Computed values

Crystal; Space group; System; Functional; Remark; Result
reaction TiCl4* + Si* → TiCl3* + SiCl* on Si-terminated TiSi(210) (axes b < c < a); -; -; rev-vdW-DF2; "this method missed its lab check; a lower minimum lies just before the saddle"; activation energy E_a (reference: reactants adsorbed separately) 0.86 eV
bulk ZnO (P63mc) in which titanium occupies 6.25% of the zinc positions (impurity density 2.6×10²¹ cm⁻³); -; periodic array of neutral dopants, at the undoped r2SCAN lattice, no spin-orbit coupling; LAK on r2SCAN geometries; "the same calculation in HSE06 missed its lab check; dopant states pin the Fermi level, so the carrier count is an estimate"; calculated bandgap shift upon doping, measured between the host-like band edges 0.048 eV
gaseous CoCp(CO)(N2); -; name: carbonyl(cyclopentadienyl)(dinitrogen)cobalt; B2GP-PLYP-D3(BJ)//ωB97X-D3(BJ); "the double hybrid and the other functionals disagree; a ground state's spin is unsure; an electronic state is unsure"; vertical ionization potential 7.89 eV
Si2N2O; Cmc21; C on N's site next to a vacancy of N, charge -1, spin 1/2, about C1 symmetry, nucleus: O with 2 Si at 1.62 to 1.64 Å, 1.64 Å from the atom with the most spin; HSE06; -; N_p↑ − N_p↓ in the atom's PAW sphere 0.029 electrons
bare copper(111); -; "reaction Ru(tmm)(CO)3 → Ru(tmm)(CO)2* + CO* (Ru(tmm)(CO)3 = tricarbonyl(trimethylenemethane)ruthenium) at a full inhibitor layer of pivalic acid (bound by tBuCOOH → C5H9O2* + ½ H2; 3.4 per nm²), 1.48 nm² cell"; r2SCAN+rVV10; "an unconfirmed saddle; the inhibitors move aside, over an unknown barrier"; "TS bond length of the reacting Ru–C pair 2.80 Å; TS bond length of the reacting Ru–Cu pair 2.59 Å; TS bond length of the reacting C–Cu pair 1.94 Å"
a-InZnO (In:Zn = 1:3); -; "In atom (neighbours O at 2.00, 2.07, 2.11, 2.23 and 2.24 Å; nearest metal In at 3.18 Å; 3.2 Å from the defect) at interstitial H (charge 0; as H on metal; nearest metals Zn at 1.7 Å, Zn at 1.8 Å, Zn at 2.8 Å, Zn at 2.9 Å and In at 2.9 Å)"; LAK on r2SCAN geometries; "a learned potential made the glass; the structure isn't a minimum in HSE06; the isotropic part lacks core polarization; this form is never the stable one in HSE06"; "isotropic ¹¹⁵In HFCC -29.7 MHz; smallest-magnitude principal value of the ¹¹⁵In hyperfine tensor -28.5 MHz; principal ¹¹⁵In hyperfine coupling constant of intermediate magnitude -29.2 MHz; ¹¹⁵In hyperfine coupling tensor principal component (largest in magnitude) -31.5 MHz"
reaction BC* → B* + C* on Si-terminated PtSi(011) (axes b < a < c); -; -; r2SCAN+rVV10//rev-vdW-DF2; "not checked against measurements; the surface itself rearranges"; ΔE_r (each adsorbed species calculated separately) 1.23 eV
surface reaction SiHOC(CF3)(CHC(CF3)(O))(ads) → hfac(ads) + SiH(ads) on Rh(211); -; hfac: hexafluoroacetylacetonate; rev-vdW-DF2; not checked against measurements; ΔE_r (each adsorbed species calculated separately) -0.48 eV
amorphous InGaZnO4 (a-InGaZnO4); -; "O atom (bonded to 2 In and 1 Ga; 3.38 Å from the defect) at an O vacancy (charge 0; the missing O was bonded to 1 In and 3 Zn; nearest metals Zn at 1.7 Å, Zn at 1.9 Å, In at 2.0 Å, Zn at 2.5 Å and Ga at 3.5 Å)"; HSE06 on r2SCAN geometries; "such values missed their lab check; a learned potential made the glass; it may ionize in a larger cell; the sign means little, as η is near 1"; NQCC C_Q for ¹⁷O 3.76 MHz
hydrogenated amorphous silicon nitride (SiN:H) with 20% H (modelled as Si44N62H26); -; one N2 molecule, at one cell's bottleneck, in a ring of 9 Si and 9 N atoms, centred 1.68 Å from the nearest atom of the undisturbed glass, closest contact N to H 2.06 Å; transition-state theory on r2SCAN+rVV10; "not checked against measurements; the glass is a bond-switching model; for the intact gas, which may also react with the glass; uncertain by an order of magnitude or more; a real film may be far more permeable"; "log_10 of the 25 °C dilute-gas permeability through that cell, expressed in mol s⁻¹ m⁻¹ Pa⁻¹ -36.2; log_10 of the 200 °C dilute-gas permeability through that cell, expressed in mol s⁻¹ m⁻¹ Pa⁻¹ -28.5; log_10 of the 400 °C dilute-gas permeability through that cell, expressed in mol s⁻¹ m⁻¹ Pa⁻¹ -24.5"
rutile TiO2; -; vacancy on the Ti sublattice, charge 0, spin 1, about C1 symmetry, nucleus: O with 2 Ti at 1.80 Å, 2.49 Å from the atom with the most spin; r2SCAN on HSE06 geometries; "the state is in doubt; in a test radical the isotropic part was over 25% off the all-electron value"; "¹⁷O isotropic hyperfine coupling constant -1.35 MHz; ¹⁷O anisotropic hfi parameter (A∥ − a)/2 -1.54 MHz"
alpha-quartz GeO2; -; O-site Cl; r²SCAN; this charge state isn't settled; "shortest Cl–Ge bond length, q = +1 2.12 Å; displacement of Cl from the lattice site in charge state +1 0.35 Å; shortest Cl–Ge bond length, q = 0 2.15 Å; displacement of Cl from the lattice site in charge state 0 0.85 Å; shortest Cl–Ge bond length, q = -1 2.35 Å; displacement of Cl from the lattice site in charge state -1 1.50 Å"
breaking of the Ti-O bond in a cluster model of TiO2, Ti(OH)3-OTi(OH)3, on reaction with HCl in the aqueous phase; -; 3 further explicit waters, etchant at 1 mol/L, its parts already together, a path on which the metal first binds the new group; ωB97M-V/C-PCM//B3LYP-D4; "this method missed its lab check; the change with temperature is unreliable; the metal has fewer neighbors than in many solids, so may react far more easily than its film; the metal may hold too few waters; ωB97M-V's barriers on metals are below measured ones; forms with a further bridge, which can be much lower, were left out"; log10 of the reaction rate per bond in 1/s from the Eyring equation at 80 °C with the preassociated etchant complex at 1 M 4.7
aniline adsorbed on fluorinated monoclinic HfO2(001), with 7.6 bridging F per nm²; -; coverage 0.95 per nm², intact; RPBE-D3//r2SCAN+rVV10; "not checked against measurements; one of several forms of this termination; the surface is metastable, as it has a lower form"; E_ads (negative for stable adsorption) -1.38 eV
Cs adatom on freestanding N-doped divacancy graphene with 4 N atoms substituted at the vacancy edge; -; -; RPBE on r2SCAN+rVV10 geometries; the same calculation in r2SCAN+rVV10 missed its lab check; "E_bind at the most favourable binding site, free-atom reference, positive when bound 2.52 eV; saddle-point energy for permeation relative to the free atom 5.20 eV; relative energy of the deepest site (zero: adatom on pristine sheet) -1.43 eV; saddle-point energy for permeation through the sheet, relative to an adatom on the pristine sheet 6.29 eV"
EtNH2 adsorbed on bare cubic TaN(100), distorted; -; coverage 0.65 per nm², intact; rev-vdW-DF2; "the same calculation in r2SCAN+rVV10 missed its lab check; the thin slab distorts; the surface is metastable, as it has a lower form"; E_ads (negative for stable adsorption) -1.52 eV